| Formula | Symmetry | System | Functional | Remark | Result |
|---|---|---|---|---|---|
| Au4Zn | R-3m | +1.2% biaxial strain in the (0001) plane | GGA-PBE | doubtful | density of electronic states g(E) within roughly 0.2 eV on either side of the Fermi level 0.316 states/eV per atom; energy difference ΔE with respect to the unstrained lattice 2.478 meV atom⁻¹ |
| Cu2MnGaSe4 | I-4 | +1.6% biaxial strain in the (001) plane | GGA-PBE | - | strain perpendicular to the (001) plane -2.130 % |
| Hf₅CN₄ | No. 166 | - | GGA-PBE | - | atomic volume 11.8 Å³/atom |
| HfPtSe₄ | No. 12 | +1.2% biaxial strain in the (100) plane | DFT-LDA | doubtful | density of electronic states g(E) within roughly 0.2 eV on either side of the Fermi level 0.166 states/eV per atom |
| anti-Ruddlesden-Popper Sr₄Sb₂O | - | - | GGA-PBEsol | - | atomic volume 29.7 Å³/atom |
| FeZn₁₃ | No. 12 | -2% biaxial strain in the (001) plane | GGA-PBE | - | magnetic moment 0.05 Bohr magnetons per atom |
| NaSbTe₂ | No. 166 | +1.2% uniaxial strain along [0001] | PBE+D3(BJ) | - | atomic volume 31.0 Å³/atom |
| GeSi₂O₆ | No. 21 | +1% uniaxial strain along [100] | GLLB-SC | - | computed lowest direct bandgap 8.268 eV |